Simulation summary

Within RPBE-D3//r2SCAN+rVV10, Al(NMe2)3 adsorbed on Si(111), with one H on each top Si atom (intact molecule, surface coverage 0.87 nm^-2) (remark: not checked against measurements; counts from the monomer, though the vapour can be largely dimers) is found to have an adsorption energy (negative if bound) of -0.60 eV.
Within PBEsol on HSE06 geometries, a nearest-neighbor O(i)–S(O) pair in quartz (silicon dioxide) (P3_221) (charge +1, spin 1/2, about C1 symmetry, nucleus: O with 2 Si at 1.62 Å, 3.07 Å from the atom with the most spin) is found to have a Fermi contact hyperfine coupling a_iso of ¹⁷O of -12.6 MHz, an axial component of the ¹⁷O hyperfine tensor, (A∥ − A_iso)/2 of -3.88 MHz, an eQV_zz/h at the ¹⁷O nucleus of -4.93 MHz and a spin density integrated over the atom's Voronoi cell of 0.029 electrons.
Within HSE06 on r2SCAN geometries, an In atom (bonded to 6 O at 2.03 to 2.60 Å) in amorphous In-Ga-O with In:Ga = 1:1 (defect-free quenched configuration #5) (remark: such values missed their lab check, which had only other elements; a learned potential made the glass) is found to have a ¹¹⁵In quadrupolar coupling constant C_Q of 288 MHz.
An O atom (bonded to 3 Ga; 3.19 Å from the defect) at an O vacancy holding one H (charge -1; as H on metal; the missing O was bonded to 3 Ga; nearest metals Ga at 1.5 Å, Ga at 1.7 Å, Ga at 2.0 Å, Ga at 3.1 Å and Ga at 3.3 Å) in amorphous Ga2O3 was studied in LAK on r2SCAN geometries (remark: such values missed their lab check; a learned potential made the glass; metals trap two of the electrons), where its C_Q (e²qQ/h) of ¹⁷O equals 5.45 MHz.
An ordered monolayer of the carboxylic acid C7H5F9O2 (R-COOH → RCOO* + ½ H2, R = 1H,1H,2H,2H-perfluorohexyl) on bare RuAl(110) surface (Γ = 2.66 molecules nm⁻², 1/cell) was studied in optB88-vdW on rev-vdW-DF2 geometries (remark: not checked against measurements; r2SCAN+rVV10's magnetism here may be an artefact; noisy by about 0.05 eV), where its Φ_bare equals 4.91 eV.
Within TASK, Mo_Al near the interface of monolayer MoS2 capped with amorphous Al2O3 (within a-Al2O3, 2.0 Å beyond interface 1, first shell of 4 O) (remark: one site in one model; includes a wider rearrangement of the stack; the defect moves or rebonds away from this site; not converged with the cell's size; an unsure charge correction; the same calculation in HSE06 missed its lab check) is found to have an effective correlation energy U (negative for negative-U behavior), charge state +2 of 1.56 eV.
Within harmonic transition-state theory on optB88-vdW//rev-vdW-DF2, SiHI* → SiI* + H* on the Si/Ti-terminated C54-TiSi2(131) surface (lattice parameters a < b < c) (remark: the same calculation in rev-vdW-DF2 missed its lab check on barriers) is found to have a log10(k_f/s⁻¹) at 200 °C of 9.4, a log10(k_f/s⁻¹) at 300 °C of 10.1, a log10(k_f/s⁻¹) at 400 °C of 10.6 and a log₁₀(k_−1/s⁻¹), reverse step, per site with θ = 1 for each reacting adsorbate, T = 300 °C of 9.5.
Within binary-encounter-Bethe (BEB) theory on G0W0 levels//ωB97X-D3(BJ), gaseous SiH3(dmp) (name: (3-dimethylaminopropyl)silane) (remark: not checked against measurements) is found to have a position of the maximum in the electron ionisation cross-section of 70 eV.
Within harmonic transition-state theory on rev-vdW-DF2, the reaction MoO2I2* → MoOI2* + O* on Mo(321) precovered with 10.8 O per nm² (1.11 nm² cell) (remark: this method missed its lab check on clean surfaces' barriers; the barrier may be far too high, as the path may not begin at the reactant's lowest pose; the saddle has no imaginary mode on a rigid slab; the layer rearranges into a higher form than its reference, and a lower one may exist; may be too fast, as any rise to the separated fragments isn't counted) is found to have a log10 of the reactive sticking coefficient at 300 °C, neglecting site blocking by the layer of 0.0.
zirconium dioxide (Pca2_1) (polar o-phase (b < c < a setting), uniaxial tensile stress along [100], lateral stresses relaxed) was studied in RPBE (remark: past the peak, where the crystal may have given way), where its Cauchy stress at 2.5% tensile strain equals 1.82 GPa.
Hf(NMe2)4 adsorbed on fluorinated wurtzite ZnO(0001), with 5.6 bridging F per nm² (intact molecule, surface coverage 0.92 nm^-2) was studied in r2SCAN+rVV10 (remark: the gap nearly closes, so it's sensitive to the cell and method; the slab has an unscreened polarization field; a bond of the surface opens), where its surface deformation energy equals 1.77 eV, its deformation energy of the adsorbate equals 1.86 eV, its E_int between the deformed adsorbate and surface equals -7.58 eV and its non-local van der Waals contribution to the adsorption energy equals -1.02 eV.
monoclinic P21/c HfO2 with 6.25% cation-site Lu doping and 1.56% of O sites vacant for charge compensation (epitaxial constraint: polar phase (111), biaxial strain 0%, orientation of lowest energy for this phase, 1 SQS, Hf30Lu2O63) was studied in r2SCAN+rVV10 (remark: not checked against measurements; the monoclinic phase is strongly distorted), where its orientationally averaged static dielectric constant, clamped cell equals 27.7, its ε_zz(0) at fixed strain, z along the film normal, long axis ≈55° and twofold axis ≈55° from z, z within its acute angle equals 23.7, its average high-frequency dielectric constant ε_∞ equals 4.51, its minimum principal static dielectric constant (clamped, constant strain) equals 15.8, its intermediate principal static dielectric constant at constant strain equals 22.2 and its largest principal static dielectric constant at fixed strain equals 45.0.
Within ωB97M-V//ωB97X-D3(BJ), the pre-reaction complex of the gas-phase protolysis Zr(NH2)2Cl2 + NH3 → Zr(NH2)3Cl + HCl (in the singlet electronic state) (remark: not checked against measurements) is found to have a H_rel (298 K, separated reactants as zero) of -79.4 kJ/mol.
A nearest-neighbor H(i)–Sc(Hf) pair in baddeleyite-type hafnia (charge +1, spin 1/2, about C1 symmetry, nucleus: O with 2 Hf at 2.15 to 2.19 Å and 1 Sc at 2.27 Å, with the most spin) was studied in PBEsol on HSE06 geometries, where its Fermi contact hyperfine coupling a_iso of ¹⁷O equals -19.2 MHz, its axial component of the ¹⁷O hyperfine tensor, (A∥ − A_iso)/2 equals -71.2 MHz, its eQV_zz/h at the ¹⁷O nucleus equals -7.64 MHz and its spin density integrated over the atom's Voronoi cell equals 0.486 electrons.
An O atom (bonded to 2 In and 1 Ga; 2.51 Å from the defect) at an O vacancy holding two H (charge 0; as two H on metals; the missing O was bonded to 1 In, 2 Ga and 1 Zn; nearest metals Ga at 1.7 Å, Zn at 1.8 Å, In at 2.2 Å, Ga at 3.1 Å and In at 3.7 Å) in amorphous 2:1:1 indium-gallium-zinc oxide was studied in r2SCAN meta-GGA (remark: not checked against measurements; a learned potential made the glass; with the core hole its sign may differ), where its initial-state chemical shift of the O 1s binding energy from its mean in the defect-free film equals -0.49 eV and its initial-state O 1s core-level binding energy shift relative to the same atom in the defect-free structure equals -0.04 eV.
Within r2SCAN + T-matrix and Boltzmann transport, interstitial H in ZnTe (F-43m) (charge -1, no free-carrier scattering, 1e20 defects/cm³, 300 K, relaxation-time approximation) (remark: this method missed its lab check on dopants that give free carriers; the defect's scattering is probably a little low; rough, as an atom is too loosely held to be harmonic) is found to have a frequency at which the cumulative κ_L reaches 50% of its total of 1.1 THz and a phonon MFP at 50% thermal conductivity accumulation of 50 nm.